DFT results

[PBEsol] Al₃Ga₂InN₆ [#8], +3% uniaxial deformation along [100]: volume per atom = 11.6 Å^3/atom
[PBEsol] InScY₆N₈ [#166], (10-10)-plane biaxial strain: -3%, cell clamped out of plane: computed E_g (direct) = 0.594 eV
[MACE-MPA-0 (machine-learned potential)] Ru₆MoTi [#187] (remark: without LO-TO splitting): highest phonon wavenumber at q = 0 (without LO–TO splitting) = 199 cm^-1
[PBE] Tm2FeGa6Bi2 [P4/mmm]: ΔE_f = -0.32 eV atom⁻¹
[PBE] alpha-Zn₃P₂ [#137]: unit-cell parameter a = 8.113 angstrom, c-axis length = 11.41 angstrom, calculated density = 4.563 g/cm3, ⟨d_NN⟩ = 2.368 angstrom, minimum first-shell distance around Zn = 2.339 angstrom, maximum distance from Zn to its first-shell neighbors = 2.611 angstrom; vs experiment: a = 8.097, c = 11.45 Å (tetragonal), density 4.55 g/cm³ (tetragonal, 286 K)
[PET-OMat-S (machine-learned potential)] AuLiSb [#129]: energy difference ΔE with respect to the F-43m ordered configuration = 104.4 meV/atom
[optB88-vdW] Mn₂TeSe [#156], ferromagnetic: maximum local spin moment = 4.741 μB
[PBE] Li3Co4O4F3 [I4/mmm]: DOS near E_F (about ±0.4 eV) = 0.700 states/eV per atom, spin polarization near the Fermi level = -77.61 %, maximum local spin moment = 2.562 μB
[PBE+D3(BJ)] HfTaSe4 [P2/m]: bulk modulus B_0 = 42 GPa
[PBEsol] Ga₂MnO₄ [#227] (remark: without LO-TO splitting): highest phonon wavenumber at q = 0 (without LO–TO splitting) = 667 cm^-1
[SCAN] PdGe [#194], relaxed from the NiAs structure type: DOS near E_F (about ±0.2 eV) = 0.382 states/eV per atom, mean Fermi speed = 8.771 10⁵ m/s
[PBE+D3(BJ)] MoReS2Se2 [P-6m2], +0.75% uniaxial strain along [11-20]: DOS near E_F (about ±0.2 eV) = 0.403 states/eV per atom, total energy per atom referenced to zero strain = 0.509 meV/atom, uniaxial stress (tension positive) = 1.243 GPa
[LDA] CuAu-ordered GaInSb₂ [#115], -2% (001) biaxial strain: computed VBM–CBM gap = 0.00 eV; vs experiment: unstrained Ga0.5In0.5Sb (alloy, F-43m): band gap 0.34 eV
[PBE+rVV10L] NbHf₂TaSi₄ [#47]: DOS near E_F (about ±0.2 eV) = 0.445 states/eV per atom
[PBEsol] Li2TaNbO6 [R-3], +3% biaxial strain in the (0001) plane (remark: doubtful): hole effective mass m_h* harmonically averaged over directions = 1.868 m0
[r²SCAN] Ru₂SrAs₂ [#139]: volume per atom = 19.9 Å^3/atom